YTaGe [P4/nmm, no. 129], (100) surface plane, 10.0-Å-thick slab by r²SCAN+SOC → DOS within ~0.2 eV of E$_F$ 0.807 states/eV per atom